Computed values

## CsCl, film with its surfaces parallel to the (001) planes, ~11 Å thick
DFT (PBE) results
lattice parameter along the a axis: 4.993 Å
average distance from each atom to its closest neighbor: 3.508 Å
thickness t measured between outermost atomic centres: 7.020 Å

## trigonal SnHfSSe3 (P3m1), As_S, substitution level 1/4
PBE+D3(BJ) results
remark: doubtful: the moment doesn't fit the electron count, so bands are partly filled on this k-mesh
calculated HOMO-LUMO gap: 0.000 eV